Calculations on BeSeO4(301) in I-4 with DFT (r2SCAN) (remark: may be polar) yield a surface energy of 0.7 J/m². With r²SCAN+U, we obtain for BaGd2NiO5(015) in Immm a surface energy of 1.0 J/m². Calculations on PdSe4S2I2(1-21) in P-1 with r²SCAN+rVV10 yield a surface energy of 0.3 J/m². Calculations on the (02-21) surface of trigonal Te in P3121 with r²SCAN+rVV10 yield a surface energy of 0.3 J/m². Calculations on Cr3Mn3Ni16Si7(0001) in R3m with DFT (r2SCAN) yield a surface energy of 2.1 J/m². With DFT (r2SCAN), we obtain for the (100) surface of half-Heusler MnNiSb in F-43m a surface energy of 1.5 J/m². With DFT (PBEsol), we obtain for CaAu2Cd5(112) in Immm (remark: perhaps lowered by a distortion) a surface energy of 0.7 J/m². With DFT (r2SCAN), we obtain for Zr3Tc2Zn(10-10) in P-3m1 a surface energy of 2.1 J/m². Calculations on Ag2SiS3(001) in P21/c with DFT (r2SCAN) yield a surface energy of 0.2 J/m². With r²SCAN+rVV10, we obtain for HfOS(110) in P213 a surface energy of 1.2 J/m². Calculations on Er4AgAl12(111) in Im-3m with DFT (r2SCAN) yield a surface energy of 1.2 J/m². Calculations on the (201) surface of YPt2Si in Pnma with DFT (r2SCAN) yield a surface energy of 1.5 J/m².